DFT results

formula & space group & method & remark & total magnetic moment per atom [μ_B/atom] \\
\hline
Pt$_{17}$WO$_{36}$ & P-3m1 & optB86b-vdW & the magnetic order is undecided & 0.04 \\
Fe$_4$AlSi$_3$ & R3 & r²SCAN & - & 0.68 \\
La$_8$Ti$_8$Sb$_7$PO$_{48}$ & P312 & HSE06 & - & 0.00 \\
BaAu$_2$SnS$_4$ & C222$_1$ & r2SCAN+rVV10 & - & 0.00 \\
AgV2S4 & P3m1 & r2SCAN+rVV10 & - & 0.00 \\
KScSe2 & R-3m & HSE06 & - & 0.00 \\
YNb2O5N & Pnma & HSE06 & - & 0.00 \\
Bi$_2$OSe$_2$ & R-3m & HSE06+D3 & - & 0.00 \\
WO(P2O7) & C2/m & r2SCAN+rVV10 & - & 0.00 \\
ZnTi$_6$N$_4$ & R-3m & r²SCAN & - & 0.00 \\
Ba4Ta2O9 & P63/m & SCAN & - & 0.00 \\
Mg$_2$Ni$_3$P & R-3m & r2SCAN+rVV10 & - & 0.00 \\
Y$_2$Zr$_2$N$_3$ & C2/m & r²SCAN & - & 0.00 \\
NbSeF$_9$ & R3 & r2SCAN+rVV10 & - & 0.00 \\
Ag2MgSnTe4 & I-4 & r²SCAN & - & 0.00 \\
Sc$_{15}$IrGe$_{32}$ & Cm & r²SCAN & - & 0.00 \\
Li$_2$HfO$_3$ & C2/m & r2SCAN+rVV10 & - & 0.00 \\
GdSbO$_4$ & C2/c & r²SCAN & - & 0.00 \\
Ba$_{24}$CrSn$_7$O$_{40}$ & I-4 & r²SCAN & the magnetic order is undecided & 0.03 \\
TiSnO$_4$ & P-42$_1$m & HSE06 & - & 0.00 \\
TmFeO$_3$ & Pnma & HSE06 & 4f moments left out & 0.00 \\
BaCa$_7$Ti$_{16}$O$_{40}$ & Fmm2 & r2SCANh & - & 0.00 \\
Y$_2$Ta$_3$Si$_4$ & Pnma & r²SCAN & - & 0.00 \\
La$_2$AlSb$_4$ & P-4m2 & r2SCAN+rVV10 & - & 0.00 \\
Ag2ZnSiSeS3 & Cm & r²SCAN & - & 0.00 \\
CaMg$_4$Hg$_3$Si$_8$P$_{16}$ & I-4 & r2SCANh & - & 0.00 \\
CaGaP & Pnma & r²SCAN & - & 0.00 \\
MgPd$_2$In$_3$ & Cmcm & r²SCAN & - & 0.00 \\
Ti$_2$TaC$_3$ & Pnma & r²SCAN & - & 0.00 \\
trigonal Te & - & r2SCAN+rVV10 & - & 0.00 \\
Sm$_2$OS$_2$ & P2$_1$/c & HSE06 & 4f moments left out & 0.00 \\
In$_3$VO$_7$ & P2$_1$/c & r2SCAN+U & - & 0.00 \\